Formula	Space group	Functional	Result
NaFeO2	P41212	r2SCAN+U	largest altermagnetic splitting between spin-up and spin-down bands 0.26 eV; mean altermagnetic band splitting 0.026 eV; E(lowest non-altermagnetic order) − E(lowest altermagnetic order) 64.9 meV per magnetic atom
CsCuWSe4	Pma2, No. 28	r2SCAN+rVV10	average volume per atom 33.7 Å3/atom
Rh2TlGa	P63/mmc	r2SCAN meta-GGA	modulus of elasticity in shear 44 GPa; elastic modulus 121 GPa
K2Cu3PSe	R3m, No. 160	HSE06 hybrid DFT	average volume per atom 28.3 Å3/atom